DFT results

r²SCAN+rVV10 predicts that LiBaUTe3 [Cmcm, no. 63] has a uranium site moment of 2.78 μB.
r2SCAN gives TiV3Ru4 [Pmmm] a titanium site moment of 0.05 μB.
r2SCAN predicts that Cu6MgOF11 [P1, no. 1] has an oxygen site moment of 0.13 μB.
r2SCAN gives Fe4Ge [I4/m, no. 87] an iron site moment of 2.70 μB and a germanium site moment of -0.10 μB.
r2SCAN gives CrRh7 [Fm-3m, no. 225] a chromium site moment of 2.90 μB.
r2SCAN gives V2RuPt8 [C2/m, no. 12] a vanadium site moment of 1.25 μB and a ruthenium site moment of -1.31 μB.
r2SCAN predicts that Ti3Ni3Ge2Si [P-62m] has a titanium site moment of 0.04 μB and a nickel site moment of 0.05 μB.
r²SCAN+rVV10 gives Rb2LiGdI6 [Fm-3m, no. 225] a gadolinium site moment of 7.00 μB.
r²SCAN+rVV10 predicts that Tl3PaNp2S6 [C2/m, no. 12] has a protactinium site moment of 1.11 μB and a neptunium site moment of 3.71 μB.
r2SCAN gives Y4AuC2Bi [P-6m2, no. 187] a gold site moment of 0.05 μB.
r2SCAN predicts that Ba2VS4 [I4/mmm] has a vanadium site moment of 1.09 μB.
r2SCAN predicts that FePd8Al2 [C2/m, no. 12] has an iron site moment of 3.49 μB.